Simulation summary

LDA gives Sn3Se2S4 (No. 2) a hole conductivity effective mass (directional harmonic mean) of 0.678 mₑ.